Calculated properties

DFT-PBEsol run on MgCoNi2C [P4/mmm], neutral V_Co, supercell of 30 atoms finished: mean outward displacement of first-shell atoms from the defect site = -0.072 Å, maximum change in position of a host atom = 0.235 Å
DFT-r2SCAN run on Fe2CoPt3Ni2 [Pmmm], neutral V_Ni (next to 4 Co, 4 Fe and 4 Pt), 32-atom supercell, referenced to the pure elements finished: energy of formation = 1.75 eV
DFT-r2SCAN run on (001) PdIn surface [P2_13], film 7.8 angstroms in thickness finished: γ_surf = 0.95 J/m^2
DFT-r2SCAN run on VCu5Al2 [Pmmm], neutral v_V, 32-atom supercell, referenced to the pure elements finished: energy of formation = 0.91 eV
DFT-PBEsol run on La2RuIrP2O2 [P-4m2], neutral P_Ir, supercell of 32 atoms finished: density of states N(E) averaged over approximately E_F ± 0.4 eV = 0.206 states/eV per atom
DFT-HSE06 run on ferroelectric LiNbO3 [R3c], Cd substituting for Nb, 1 in 8 finished: calculated widest band gap in the vicinity of the Fermi level = 2.182 eV, calculated gap between the highest occupied and lowest unoccupied levels = 2.182 eV, net μ_spin per cell = 3 μB, maximum site-projected spin moment = 0.808 μB [expt.: undoped LiNbO3 (R3c): band gap = 4.19 eV (ultraviolet reflectivity)]
DFT (LDA) run on (110) NbMnFeAl surface [F-43m], film 10.4 angstroms in thickness finished: density of states N(E) averaged over approximately E_F ± 0.2 eV = 1.010 states/eV per atom, spin polarization P close to the Fermi level = -33.63 %, maximum site-projected spin moment = 2.385 μB
OFR2 run on Co3Ni2Cu5 [P3m1] finished: density of states N(E) averaged over approximately E_F ± 0.4 eV = 0.715 states/eV per atom, spin polarization P close to the Fermi level = -52.34 %, maximum site-projected spin moment = 1.760 μB